{"compound": "orthorhombic CdHgZnS3", "space_group": "Pmm2", "system": "neutral H interstitial (H_i), pure-element reservoirs, 24-atom supercell", "method": "DFT (r2SCAN)", "formation enthalpy [eV]": 1.61}
{"compound": "cubic Lu4Rh7Ge6", "space_group": "Im-3m", "system": "neutral native Rh interstitial (Rh_i), pure-element reservoirs, 34-atom supercell", "method": "hybrid DFT (HSE06)", "remark": "doubtful: it includes the strain energy of another functional's geometry", "formation enthalpy [eV]": 2.42}